NaTbS₂ in #166, (112̄0) facet, d_slab = 7.9 Å by hybrid DFT (HSE06) => largest local spin magnetic moment μ_spin 5.979 Bohr magnetons
Nb5S2 in P-1, neutral Nb vacancy (13-fold site), 28-atom cell, Nb-rich by AM05 (remark: doubtful: it includes the strain energy of another functional's geometry) => energy of formation 2.04 eV
Y₅RhAu₄ in #123 by DFT (r2SCAN) => V/N 22.4 Å³/atom
ordered In₀.₅Al₀.₅P₀.₅As₀.₅ in #1, neutral V_P center (next to 3 Al and 1 In), 32-atom simulation cell, with respect to the elemental phases by DFT-PBEsol => energy of formation 3.64 eV
Pb₅SnS₄Se₂ in #164 by MS2 (remark: doubtful: the gap is so narrow that the bands may be inverted) => electron effective mass 0.14 mₑ
body-centered cubic Nb, Gd_Nb center, substitution level 1/32 by DFT (r2SCAN) => D(E) averaged from about 0.4 eV below to about 0.4 eV above E_F 1.371 states/eV per atom, spin polarisation in the vicinity of the Fermi level 0.36 %, total spin moment m_s of the cell 8.436 Bohr magnetons, largest local spin magnetic moment μ_spin 7.299 Bohr magnetons
Zr₂Pd₉Cu in #123, neutral V_Zr center, 24 atoms/cell by HSE12 => D(E) averaged from about 0.4 eV below to about 0.4 eV above E_F 0.522 states/eV per atom
Co₂ZnSi in #123 by SevenNet-l3i5 (machine-learned potential) => shear modulus (VRH average) 69.58 GPa, Young's modulus (Voigt–Reuss–Hill average) 186.0 GPa, C11 318.1 GPa, C12 170.2 GPa, C13 147.7 GPa, C33 202.2 GPa
MgLa₃In₁₂ in #123, Hf_La center (site 1 of 2), substitution level 1/6 by DFT-PBEsol => D(E) averaged from about 0.4 eV below to about 0.4 eV above E_F 0.480 states/eV per atom
In2Ga2AlSb5 in I-4m2, Si substituting for Ga, 1 in 6 by DFT-PBEsol (remark: doubtful) => substitution energy E_sub 1.20 eV
ordered Rb₀.₅K₀.₅MgBi in #99 by hybrid DFT (HSE06) => calculated width of the largest electronic gap close to E_F 0.920 eV, calculated E_gap (HOMO-LUMO) 0.920 eV
WMo₂S₅Te in #8, two-dimensional crystal, layer number N = 1 by vdW-DF-cx => electron effective mass 0.50 mₑ
LaMnNP in #129 by hybrid DFT (HSE06) => D(E) averaged from about 0.4 eV below to about 0.4 eV above E_F 0.116 states/eV per atom, spin polarisation in the vicinity of the Fermi level -4.69 %, largest local spin magnetic moment μ_spin 2.261 Bohr magnetons
MgIrAgIn in #216 by DFT (r2SCAN) => D(E) averaged from about 0.4 eV below to about 0.4 eV above E_F 0.369 states/eV per atom
LaPtInGa2 in P4/nmm by optB88-vdW => D(E) averaged from about 0.2 eV below to about 0.2 eV above E_F 0.436 states/eV per atom
LaPtGa₂, (001) surface slab, approximately 9 Å thick, indexed in the unit cell of the ordered structure by HISS => D(E) averaged from about 0.2 eV below to about 0.2 eV above E_F 0.745 states/eV per atom